| Formula | Symmetry | Case | Functional | Remark | Work function [eV] | measured |
|---|---|---|---|---|---|---|
| Mo2C (molybdenum hemicarbide) | Pnnm, #58 | (0 1 0)-oriented surface, thickness t = 10.4 Å | hybrid DFT (HSE06) | - | 3.66 | Mo2C (phase not stated): work function = 4.74 eV |
| BiIn2Te | Cmcm, #63 | (0 0 1)-oriented surface, thickness t = 15.3 Å | r2SCAN+D4 | - | 4.35 | - |
| NbTa2 | I4/mmm, #139 | (1 0 0)-oriented surface, thickness t = 6.6 Å | hybrid DFT (HSE06) | - | 3.94 | - |
| AlZn2Ca4 | R-3m, #166 | (10-11)-oriented surface, thickness t = 8.7 Å | hybrid DFT (HSE06) | - | 2.52 | - |
| Cr3Fe3GeAs2 | P-62m | (10-10) surface, 5.1 Å film | DFT (r2SCAN) | doubtful | 4.20 | - |
| Ru5Mo3 | P-6m2, #187 | (11-20)-oriented surface, thickness t = 5.5 Å | DFT (r2SCAN) | - | 4.41 | - |
| ZnHf4Mg | P4/mmm, #123 | (1 1 0)-oriented surface, thickness t = 8.9 Å | DFT (PBEsol) | - | 3.96 | - |
| AlPd2Zr3 | P4/mmm, #123 | (1 1 0)-oriented surface, thickness t = 8.5 Å | optB88-vdW | - | 3.57 | - |
| CrSi (chromium monosilicide) | P4/nmm, #129 | (0 0 1)-oriented surface, thickness t = 10.3 Å | DFT (PBEsol) | - | 3.92 | CrSi (P213): work function = 3.47 eV (298 K) |
| Ga5Co2La | Immm, #71 | (1 0 0)-oriented surface, thickness t = 6.0 Å | r2SCAN+rVV10 | - | 4.26 | - |
| rock-salt gallium monophosphide | - | (0 0 1)-oriented surface, thickness t = 7.6 Å | DFT (r2SCAN) | - | 5.10 | GaP (F-43m): work function = 4.7 eV |
| NbCu2 | P6/mmm | (11-20) surface, 10.6 Å film | hybrid DFT (HSE06) | doubtful | 4.56 | - |
| MgRhNiIn | F-43m | (110) surface, 6.6 Å film | DFT (r2SCAN) | - | 4.30 | - |
| GdMnO3 (gadolinium manganite) | Pnma, #62 | (0 0 1)-oriented surface, thickness t = 10.6 Å | DFT (PBEsol) | not the ground state | 3.94 | - |
| YMg2As2 | - | (11-20)-cut slab, around 11 Å in thickness, indices relative to the ordered structure's axes, outermost Mg exchanged for In | hybrid DFT (HSE06) | - | 3.57 | - |
| Ti5Pd3 | P4/mmm | (110) surface, 8.2 Å film | N12 | - | 3.69 | - |
| NiFeTe | P-3m1, #164 | ultrathin sheet, N = 2 layers | r2SCAN+rVV10 | doubtful | 4.23 | - |
| CuMg5 | P-62m, #189 | (10-10)-oriented surface, thickness t = 13.8 Å | hybrid DFT (HSE06) | - | 3.41 | - |
| SnZr2 | I4/mcm, #140 | (1 0 1)-oriented surface, thickness t = 6.6 Å | v2-sregTM | - | 3.64 | - |
| SrSb2 | P21/m, #11 | (1 1 0)-oriented surface, thickness t = 9.5 Å | DFT (r2SCAN) | - | 4.19 | - |
| Ni2PdPt | R3m, #160 | (11-20)-oriented surface, thickness t = 4.0 Å | DFT (PBEsol) | - | 4.91 | - |
| Ir8Ti | I4/mmm, #139 | (1 1 0)-oriented surface, thickness t = 23.0 Å | DFT (PBEsol) | - | 5.36 | - |
| orthorhombic SnPd | - | (1 1 0)-oriented surface, thickness t = 6.6 Å | hybrid DFT (HSE06) | - | 4.40 | - |
| BiPd2Ca2 | - | (100)-cut slab, around 8 Å in thickness, indices relative to the ordered structure's axes, outermost Ca exchanged for Mg | MS1 | - | 3.54 | - |